formula; space group; case; theory; remark; result
BaSbO3; C2/m; -; GGA-PBEsol; doubtful; electron band mass 0.27 mₑ
W2IrPt; P2/m; 4 + 4 superlattice; r²SCAN-L; -; near-Fermi-level density of states (DOS, window half-width ≈ 0.4 eV) 0.567 states/eV per atom